First-principles data

DFT (PBEsol) predicts that NaPd in Fd-3m, no. 227 has a density of 6.149 g/cm³, a mean distance to the nearest neighbour of 2.831 Å, a lattice constant a of 6.539 Å and a mean distance from the Pd site to its 8 nearest neighbours of 2.831 Å. DFT-LDA gives ilmenite-type zinc metasilicate in R-3, no. 148 a calculated smallest direct gap of 4.472 eV.